DFT results

| Crystal | Symmetry | Case | Functional | Remark | Isotropic hyperfine coupling constant of ¹⁸¹Ta [MHz] |
|---|---|---|---|---|---|
| monoclinic hafnium oxide | P21/c, #14 | tantalum atom occupying a hafnium lattice site complexed with a strontium atom occupying a hafnium lattice site, charge -2, spin 1/2, about C1 symmetry, nucleus: Ta with 7 O at 1.94 to 2.29 Å, part of the defect and with the most spin | DD-PBE0 on HSE06 geometries | transition-metal guests' couplings missed their lab check; much of the isotropic part may be the PAW potential's error; the PAW potential made test molecules' isotropic parts too large; the orbital term is left out, and may be large; the isotropic part lacks core polarization | -532 |